DFT results

1. Ag4HgGe2Te7 in Cc: DFT-r2SCAN mass per unit volume 6.249 g/cm³, mean nearest-neighbour distance 2.660 Å, lattice parameter a 19.81 Å, b 7.699 Å, c 11.66 Å, ∠(a, c) of the conventional cell 92.92 deg
2. Ba3CaSn2O9 in P-3m1, -1% biaxial strain in the (10-10) plane: DFT-r2SCAN V/N 15 Å^3/atom